DFT results

According to rigid-ion Morse (force field), Sn2GeSiO8 (Cmm2) (-3% uniaxial strain along [001]) has an elastic strain energy of 13.66 meV atom⁻¹ and a uniaxial stress (+ tensile, − compressive) of -14.39 GPa.
According to DFT-PBE, InTe (Fm-3m) (at 1 GPa) (remark: without LO-TO splitting) has a highest phonon wavenumber at q = 0 (without LO–TO splitting) of 85 cm-1.